First-principles data

When the reaction [C4H9S]* + Zr(NMe2)4 → NMe2* + [C4H9S]Zr(NMe2)3 (Zr(NMe2)4 = tetrakis(dimethylamido)zirconium) at a full inhibitor layer of butanethiol (bound by BuSH → C4H9S* + ½ H2; 5.6 per nm²), less one molecule per cell, on bare TiN(100) (1.78 nm² cell) is calculated with optB88-vdW//r2SCAN+rVV10 (remark: not checked against measurements; other bonds change too; the reference layer relaxed to a lower form), the reaction energy (from the separated reactants to the adsorbed products) is 1.19 eV and the reaction energy (from the separated reactants to the separated products) is 1.39 eV.
When the reaction CH3NC(CH3)NC* → CH2NC(CH3)NC* + H* on Ru(0001) is calculated with rev-vdW-DF2 (remark: not checked against measurements), the reaction energy (each species adsorbed separately) is -0.36 eV.
We ran HSE06-D3(BJ)//r2SCAN+rVV10 with a CCSD(T) cluster correction on the etch step (*O)3TiF + HF(g) + H2O(g) → (*O)2TiF2···*OH + H2O(g) (HF adding across the Ti-O back bond, with H2O as the proton's relay; Ti in place of the reacting Si atom) on low-cristobalite SiO2(101) carrying 4.9 single silanol (≡Si–OH) sites per nm² (lateral cell size: 1.63 nm²) (remark: not checked against measurements) and found that its reaction energy (from the separated reactants to the separated products) is -0.54 eV and its reaction energy (from the separated reactants to the adsorbed products, before desorption) is -1.28 eV.
We ran r2SCAN+rVV10 on the reaction Si-O + H2O → Si-OH + H-O of one molecule with one Si-O bond in a-SiOₓ (x = 1.5, Si44O66 model) (lowest among the bonds of this kind examined) (remark: this method missed its lab check on reaction energies; the glass is a bond-switching model) and found that its reaction energy (from the free gas and the empty glass, negative if favourable) is -0.45 eV.
When the reaction Mo(CO)6 → Mo(CO)5* + CO* at a full inhibitor layer of hexanethiol (bound by HexSH → C6H13S* + ½ H2; 6.1 per nm²), less one molecule per cell, on bare W(110) (1.48 nm² cell) is calculated with r2SCAN+rVV10 (remark: not checked against measurements; the reference layer relaxed to a lower form), the reaction energy (from the separated reactants to the adsorbed products) is -1.52 eV.
When the formation of 2 H* from surface-bound H2 on the (110) facet of Mo with C6H6 already adsorbed at an areal density of 2.3 nm⁻² (periodic surface cell of 1.75 square nanometres) is calculated with rev-vdW-DF2 (remark: not checked against measurements), the reaction energy (each species adsorbed separately) is -0.94 eV.
When the reaction Si-N + HF → Si-F + H-N of one molecule with one Si-N bond in amorphous Hf2Si2O5N2 (at one 1.71 Å bond picked for a low transition state, with the attacked Si bonded to 1 O and 3 N, and the leaving N to 1 Si and 2 Hf at angles of 122° and 130° to the bond) is calculated with PBE0-D3(BJ) on r2SCAN+rVV10 geometries (remark: the same calculation in r2SCAN+rVV10 missed its lab check on reaction energies; a learned potential made the glass; the search is unsure in glasses with a metal; the molecule splits at another bond first; the attacked bond doesn't fully break), the reaction energy (from the free gas and the empty glass, negative if favourable) is -1.02 eV.
When the reaction Si-CH3 + H2O → Si-OH + CH4 of one molecule with one Si-CH3 bond in organosilicate glass (SiCOH) with two methyl groups to three Si (modelled as Si27C18O45H54) (at one 1.84 Å bond picked as typical, with the attacked Si bonded to 3 O and 1 C, and the leaving C to 3 H and 1 Si at angles of 109°, 110° and 113° to the bond) is calculated with rev-vdW-DF2 on r2SCAN+rVV10 geometries (remark: the same calculation in r2SCAN+rVV10 missed its lab check on reaction energies; the glass is a bond-switching model), the reaction energy (from the free gas and the empty glass, with the by-product removed to the gas, negative if favourable) is -1.05 eV.
When the reaction Ru(C6H6)(chd) → Ru(C6H6)* + chd (Ru(C6H6)(chd) = (benzene)(1,3-cyclohexadiene)ruthenium) on amorphous Ta2O5 with 4.7 OH per nm² (1.27 nm² cell) is calculated with ωB97M-V//r2SCAN+rVV10 (remark: not checked against measurements; one patch of a glass that a learned potential made; the slab has a lower form), the reaction energy (from the separated reactants to the adsorbed products) is 0.48 eV, the reaction energy (from the separated reactants to the separated products) is 1.13 eV and the desorption energy of the gaseous product is 0.66 eV.
We ran rev-vdW-DF2 on the reaction Ti(N(CH3)2)3(Cp)* → Ti(cyclo[CCHCHCHCH])(N(CH3)2)3* + H* on Si-terminated C49-TiSi2(021) (axes a < c < b) (remark: this method puts whole depositions too far uphill) and found that its reaction energy (each species adsorbed separately) is -0.51 eV.
When the reaction [C2H3O2]* + Hf(NMe2)4 → NMe2* + [C2H3O2]Hf(NMe2)3 (Hf(NMe2)4 = tetrakis(dimethylamido)hafnium) at a full inhibitor layer of acetic acid (bound by AcOH + NH2* → C2H3O2* + NH3; 4.3 per nm²) on amorphous Si3N4 with 4.3 NH2 and 4.3 NH per 100 Å² of surface (1.16 nm² periodic slab model) is calculated with ωB97M-V//r2SCAN+rVV10 (remark: not checked against measurements; its edge-sharing tetrahedra may be unusually reactive; one patch of a glass that a learned potential made; the slab has a lower form), the reaction energy (from the separated reactants to the adsorbed products) is -1.59 eV and the reaction energy (from the separated reactants to the separated products) is -0.70 eV.
When the reaction Al(dmap)* → Al* + dmap* on Al-terminated θ-CuAl2(001) (dmap: 1-dimethylamino-2-propoxide) is calculated with rev-vdW-DF2 (remark: this method puts whole depositions too far uphill), the reaction energy (each species adsorbed separately) is -0.23 eV.
We ran rev-vdW-DF2//r2SCAN+rVV10 on the etch step *CuI + *I → CuI2(g) (the Cu is an adatom, and takes I from the terrace) on Cu(111) with 1.1 I/nm² on the terrace (in-plane supercell area: 0.88 nm2) (remark: not checked against measurements; its electronic state is in doubt; the open-shell product is less sure) and found that its reaction energy (to the separated products) is 3.14 eV and its desorption energy of the gaseous product is 3.31 eV.
When the reaction Ru(dmbd)(CO)2* + H2 → Ru(dmbd)(CO)(H2)* + CO on amorphous TiO2 (4.1 OH/nm²) after the reaction Ru(dmbd)(CO)3 → Ru(dmbd)(CO)2* + CO (1.46 nm² periodic slab model) is calculated with HSE06-D3(BJ)//r2SCAN+rVV10 (remark: not checked against measurements; one patch of a glass that a learned potential made), the reaction energy (from the separated reactants to the adsorbed products) is 1.12 eV, the reaction energy (from the separated reactants to the separated products) is 1.32 eV and the desorption energy of the gaseous product is 0.19 eV.
We ran rev-vdW-DF2 on the reaction CH3CH(C)OH* → CH3CHC* + OH* on Co(0001) (remark: not checked against measurements) and found that its reaction energy (each species adsorbed separately) is -0.74 eV.
When the reaction AlHI2* → AlHI* + I* on Al-terminated Al3Ta(110) is calculated with r2SCAN+rVV10//rev-vdW-DF2 (remark: this method puts whole depositions too far uphill), the reaction energy (each species adsorbed separately) is 0.57 eV.
We ran HSE06-D3(BJ)//r2SCAN+rVV10 on the reaction BH3(g) → BH2* + H* (dissociative adsorption; BH2 goes to the Sn atom and H to the Ge atom) at the two atoms of one dimer (bare Ge and bare Sn) on clean Ge(001)-2×1 (2.56 nm² cell) (remark: not checked against measurements) and found that its reaction energy (from the separated reactants to the product) is -1.17 eV.
When *RhF6 + *AlCl2 → *RhF5 + *AlCl2F on the mixed Al/Rh-terminated RhAl(110) surface is calculated with optB88-vdW//rev-vdW-DF2 (remark: this method puts whole depositions too far uphill), the reaction energy (each species adsorbed separately) is -4.08 eV.
When the reaction SiH3* → SiH2* + H* (decomposition of an adsorbed fragment; the group's H moves to a surface Si atom that is three or more bonds from its site, and its Si atom bonds to a surface Si atom that is two bonds from its site) at the two atoms of one dimer (Si-SiH3 and Si-H) on otherwise clean Si(001)-2×1, strained by +1.5% in its plane (2.44 nm² cell) is calculated with r2SCAN+rVV10 (remark: not checked against measurements; a bare dimer is flat rather than buckled in some state; on this stretched face a flat dimer may be lower), the reaction energy is -0.73 eV and the reaction energy (to the product, at the best site found) is -0.88 eV.
When the ring-opening step cyclo[C(CHCH3)CHCHCHCH]* → CH3CHC(CH)CHCHCH* on the Si-terminated CoSi2(111) surface is calculated with optB88-vdW//rev-vdW-DF2 (remark: not checked against measurements), the reaction energy (each species adsorbed separately) is 0.19 eV.
We ran RPBE//rev-vdW-DF2 on the reaction C2* → 2 C* on Hf/N-terminated HfN(100) (remark: not checked against measurements; the program warned about an electronic state) and found that its reaction energy (each species adsorbed separately) is 1.67 eV.
When surface decomposition of SiClI* to SiCl* + I* on the Si termination of NiSi2(111) is calculated with r2SCAN+rVV10//rev-vdW-DF2 (remark: not checked against measurements), the reaction energy (each species adsorbed separately) is -0.29 eV.
We ran RPBE//rev-vdW-DF2 on the reaction Si2H6* + Cl* → SiH3SiH2* + HCl* on Si-terminated TaSi2(10-12) (remark: not checked against measurements; an adsorbate has partly split) and found that its reaction energy (each species adsorbed separately) is 0.79 eV.
We ran r2SCAN+rVV10 on the reaction Si-H + H2O → Si-OH + H2 of one molecule with one Si-H bond in silicon-rich hydrogenated amorphous silicon nitride (SiN:H) with 13% H (modelled as Si52N56H16) (at one 1.49 Å bond picked for a low transition state and for a low product, with the attacked Si bonded to 2 H and 2 N, and the leaving H to 1 Si) (remark: this method missed its lab check on reaction energies; the glass is a bond-switching model) and found that its reaction energy (from the free gas and the empty glass, with the by-product removed to the gas, negative if favourable) is -1.37 eV.